Compound & Space group & Case & Functional & Remark & Result \\
\hline
MgLaYAg(110) surface & P4mm & 5.3 Å slab & vdW-DF-C09 & - & density of states within about 0.2 eV of the Fermi energy 0.967 states/eV per atom \\
Ag2SbTe2Se & Cmc21 & (010) surface, 10.8 Å film & HSE06 & - & density of states within about 0.2 eV of the Fermi energy 0.205 states/eV per atom \\
SrMg$_{5}$In$_{6}$ & - & (010)-cut slab, film thickness ca. 7 Å, Miller indices {110} in the underlying tetragonal lattice, Sn substitution at the outermost In positions & r2SCAN & doubtful & density of states within about 0.2 eV of the Fermi energy 0.505 states/eV per atom \\
MoPt(101) surface & P4/mmm & 4.5 Å slab & PBEsol & doubtful & density of states within about 0.2 eV of the Fermi energy 1.181 states/eV per atom \\
In$_{3}$Sn(100) surface & I4/mmm & 4.7 Å slab & r2SCAN & doubtful & density of states within about 0.2 eV of the Fermi energy 0.475 states/eV per atom \\
La$_{5}$IrGa$_{2}$(010) surface & Pbam & 18.1 Å slab & PBEsol & - & density of states within about 0.2 eV of the Fermi energy 1.131 states/eV per atom \\
Pd$_{3}$Te$_{4}$ & R-3m & - & PBEsol & - & density of states within about 0.2 eV of the Fermi energy 0.409 states/eV per atom \\
MgLaYAl(110) surface & F-43m & 7.9 Å slab & r2SCAN & - & density of states within about 0.2 eV of the Fermi energy 0.782 states/eV per atom \\
Ti2GaGe3 & Amm2 & - & OFR2 & - & density of states within about 0.2 eV of the Fermi energy 0.329 states/eV per atom \\
PdNi3 & P4/mmm & (110) surface, 3.6 Å film & r2SCAN & - & density of states within about 0.2 eV of the Fermi energy 1.145 states/eV per atom; spin polarisation in the vicinity of the Fermi level -70.66 %; largest local spin magnetic moment μ$_{spin}$ 0.879 Bohr magnetons \\
La$_{2}$GaTe(001) surface & Cmcm & 13.1 Å slab & PBEsol & - & density of states within about 0.2 eV of the Fermi energy 0.914 states/eV per atom \\
Ba$_{3}$In$_{2}$Ge$_{2}$ & Immm & - & HSE06 & - & density of states within about 0.2 eV of the Fermi energy 0.311 states/eV per atom \\
AgCuAl & P21/m & (010) surface, 4.4 Å film & r2SCAN & doubtful & density of states within about 0.2 eV of the Fermi energy 0.551 states/eV per atom \\
hexagonal Laves phase YRu$_{2}$(10-10) surface & - & 13.5 Å slab & PBEsol & - & density of states within about 0.2 eV of the Fermi energy 1.282 states/eV per atom \\
Fe$_{2}$Sb$_{3}$(10-11) surface & R-3c & 10.4 Å slab & AM05 & - & density of states within about 0.2 eV of the Fermi energy 0.837 states/eV per atom; spin polarisation in the vicinity of the Fermi level -21.14 %; largest local spin magnetic moment μ$_{spin}$ 2.363 Bohr magnetons \\
Cs2IrClBr5 & I4mm & - & PBEsol & - & density of states within about 0.2 eV of the Fermi energy 0.808 states/eV per atom; spin polarisation in the vicinity of the Fermi level -63.96 %; arithmetic mean of the Voigt and Reuss shear moduli 5.89 GPa; aggregate Young's modulus Y (VRH) 15.12 GPa; single-crystal elastic constant C11 21.06 GPa; single-crystal elastic constant C12 4.80 GPa \\